First-principles data

Crystal	Space group	Case	Theory	Result
La₂Pd₄AsP₃	Amm2, #38	-	DFT-LDA	formation energy per atom -1.04 eV per atom
(112̄0)-oriented theta-TaN surface	-	4.4 Å film	r2SCAN+SOC	D(E) averaged from about 0.2 eV below to about 0.2 eV above EF 0.942 states/eV per atom
Ba₂FeNbO₆	P4/mmm, #123	F dopant on an O site (next to 1 Nb), 16.7% F	RPBE	D(E) averaged from about 0.4 eV below to about 0.4 eV above EF 0.244 states/eV per atom; spin polarization P close to the Fermi level -56.95 %; total spin magnetic moment of the cell 3.629 μ_B; largest on-site spin moment 3.070 μ_B
(010)-oriented MgSiAs₂ surface	Pna2₁, #33	4.2 Å film	GGA-PBE	electron affinity 4.14 eV